| Compound | System | Functional | Remark | Result |
|---|---|---|---|---|
| pristine (0001) facet of hexagonal-phase La$_2$O$_3$ | O atom (in C5H7O2; bonded to C, and to 2 La of the surface) of reacted acetylacetone (enol) (split into C5H7O2 (on La) and H (on O)), coverage 0.83 per nm² | r²SCAN ΔSCF on r²SCAN+rVV10 geometries | its lab check passed, but had no case like this; other products may be lower; a little less sure, as it converged slowly | O 1s binding energy (referenced to the vacuum level of the adsorbate-free surface, calibrated to one measured line) 536.14 eV |
| hydroxylated (0001) surface of α-Al$_2$O$_3$ with OH coverages of 5.1 nm⁻² (terminal) and 5.1 nm⁻² (bridging) | surface O atom (bonded to 2 H and Al; donating an H bond to O; 0.2 Å below the adsorbate-free surface's top heavy atom) beside intact adsorbed HfCl4, coverage 0.73 per nm² | r²SCAN ΔSCF on r²SCAN+rVV10 geometries | its lab check passed, but had no case like this; a bond of the surface opens | O 1s binding energy (referenced to the vacuum level of the adsorbate-free surface, calibrated to one measured line) 539.69 eV; O 1s CLS relative to the substrate component 3.17 eV; O 1s initial-state shift vs. the substrate line 2.04 eV; O 1s core-level shift from the substrate line (final-state part only) 1.13 eV |
| hydroxylated rutile SnO$_2$(110) (OH_t 4.7 nm⁻², OH_br 4.7 nm⁻²) | surface O atom (bonded to H and Sn, and to Sn of the adsorbate; donating an H bond to O; 0.1 Å above the adsorbate-free surface's top heavy atom) beside the adsorbed product of the step (O)2Sn(NMe2)2* + H2O → (O)2Sn(NMe2)(OH)* + HNMe2 (earlier: Sn(NMe2)4 binds at O-H and loses NMe2 as HNMe2, then the grafted group loses NMe2 as HNMe2 to another O-H), coverage 0.78 per nm² | HSE06 ΔSCF on r²SCAN+rVV10 geometries | its lab check passed, but had no case like this; one NMe2 had taken a further hydrogen beforehand, which the equation doesn't show; the product may have lower forms | O 1s binding energy (referenced to the vacuum level of the adsorbate-free surface, calibrated to one measured line) 537.19 eV; O 1s CLS relative to the substrate component 1.16 eV |
| bare Cu2O(111) | O atom (bonded to C, and to 2 Cu of the surface) of intact adsorbed Mo(CO)6, coverage 0.81 per nm² | r²SCAN ΔSCF on r²SCAN+rVV10 geometries | its lab check passed, but had no case like this; another termination may be more stable; the surface is metastable, as it has a lower form; partly dissociated, with a bond stretched by over 18%; includes a rearrangement of the slab; a bond of the surface opens; less sure, as electrons probably drifted into a level that the hole pulls down | O 1s binding energy (referenced to the vacuum level of the adsorbate-free surface, calibrated to one measured line) 536.47 eV; O 1s CLS relative to the substrate component 0.73 eV; O 1s core-level shift from the substrate line (final-state part only) 0.62 eV |
| clean ($\bar{1}$11) face of ZrO$_2$ in the monoclinic phase | surface O atom (bonded to 3 Zr, and to Cl of the adsorbate; 0.5 Å below the adsorbate-free surface's top heavy atom) beside intact adsorbed ClF3, coverage 0.75 per nm² | r²SCAN ΔSCF on r²SCAN+rVV10 geometries | its lab check passed, but had no case like this; at best metastable, as a reacted form is lower | O 1s binding energy (referenced to the vacuum level of the adsorbate-free surface, calibrated to one measured line) 535.97 eV; O 1s CLS relative to the substrate component 0.82 eV; O 1s initial-state shift vs. the substrate line 0.90 eV; O 1s core-level shift from the substrate line (final-state part only) -0.08 eV |
| (3OH + H$_2$O)/GaN(0001) with one adsorbate on each top-layer Ga | surface O atom (bonded to 2 H and Ga; donating 2 H bonds to O; 0.1 Å below the adsorbate-free surface's top heavy atom) beside the adsorbed product of the step O-H* + Si2Cl6 → O-Si(SiCl3)Cl2* + HCl (SiCl3 = trichlorosilyl), coverage 0.95 per nm² | HSE06 ΔSCF on r²SCAN+rVV10 geometries | its lab check passed, but had no case like this; the slab has an unscreened polarization field; the surface is metastable, as it has a lower form; the slab's own field lowers the top's lines by roughly 0.2 eV against the substrate's; the product may have lower forms | O 1s binding energy (referenced to the vacuum level of the adsorbate-free surface, calibrated to one measured line) 538.10 eV |
| (0001)-oriented wurtzite-phase ZnO, surface-hydroxylated to 5.6 bridging OH groups/nm² | surface O atom (bonded to 2 H and Zn; donating an H bond to Cl, donating 2 H bonds to O; 0.6 Å above the adsorbate-free surface's top heavy atom) beside reacted Cl2 (split into Cl (on Zn) and Cl (on O and Zn)), coverage 0.92 per nm² | r²SCAN ΔSCF on r²SCAN+rVV10 geometries | its lab check passed, but had no case like this; the slab has an unscreened polarization field; the slab's own field lowers the top's lines by roughly 0.2 eV against the substrate's; other products may be lower | O 1s binding energy (referenced to the vacuum level of the adsorbate-free surface, calibrated to one measured line) 535.77 eV; O 1s CLS relative to the substrate component 2.49 eV; O 1s initial-state shift vs. the substrate line 0.76 eV |
| amorphous HfO$_2$ layer between (001)-oriented Ti$_3$AlC electrodes | O atom (bonded to 4 Hf at 2.03 to 2.81 Å; 3.4 Å from the defect's centre; 4.5 Å into the amorphous HfO2 from the electrode's outer plane) at N on O's site (1.6 Å into the amorphous HfO2 from the electrode's outer plane) in a stack | r²SCAN ΔSCF | atoms' shifts narrowly missed their lab check; one small model of the interface; the stack's own moments are left out; the oxide's binding energies are probably too high | O 1s core-electron binding energy (CEBE) from the Fermi level, with one-line calibration to experiment 530.93 eV |
| α-cristobalite SiO2(101) with 4.9 single silanols per nm² | O atom (in C3NiO3; bonded to C; one of 3 alike) of the adsorbed product of the step Ni(CO)4 → Ni(CO)3* + CO, coverage 0.61 per nm² | PBEsol ΔSCF on r²SCAN+rVV10 geometries | its lab check passed, but had no case like this; the product may have lower forms | O 1s binding energy (referenced to the vacuum level of the adsorbate-free surface, calibrated to one measured line) 539.22 eV; O 1s CLS relative to the substrate component 1.28 eV |
| amorphous Al$_2$O$_3$ layer between (001)-oriented TaN electrodes | O atom (bonded to 2 Al at 1.70 to 1.74 Å with an angle of 126°; 4.0 Å into the amorphous Al2O3 from the electrode's outer plane) in a stack | PBEsol ΔSCF on r²SCAN geometries | atoms' shifts narrowly missed their lab check; one small model of the interface; the stack has a lower, rebuilt form; the oxide's binding energies are probably too high | O 1s core-electron binding energy (CEBE) from the Fermi level, with one-line calibration to experiment 531.71 eV |
| Si(100)-(2×1) slab with one OH at the same end of every dimer in a row and one H at the opposite end | surface O atom (bonded to Si, and to Al of the adsorbate; 0.1 Å below the adsorbate-free surface's top heavy atom) beside reacted Al(NMe2)3 (turned into C6H19AlN3 (with H from the slab, on O)), coverage 0.85 per nm² | HSE06 ΔSCF on r²SCAN+rVV10 geometries | its lab check passed, but had no case like this; the surface is metastable, as it has a lower form; other products may be lower | O 1s binding energy (referenced to the vacuum level of the adsorbate-free surface, calibrated to one measured line) 534.90 eV |
| adsorbate-free In$_2$O$_3$(111) in the bixbyite structure | surface O atom (bonded to 3 In, and to Hf of the adsorbate; 0.3 Å below the adsorbate-free surface's top heavy atom) beside intact adsorbed Hf(NEtMe)4, coverage 0.56 per nm² | PBEsol ΔSCF on r²SCAN+rVV10 geometries | its lab check passed, but had no case like this | O 1s binding energy (referenced to the vacuum level of the adsorbate-free surface, calibrated to one measured line) 535.29 eV; O 1s CLS relative to the substrate component 0.18 eV |